{"formula": "Cu1 Ge1 Tb1", "sg": "#186", "xc": "DFT-PBEsol", "density of states within about 0.2 eV of the Fermi level [states/eV per atom]": 2.484, "spin polarisation near the Fermi level [%]": -92.02, "largest spin moment on one atom [μB]": 5.885}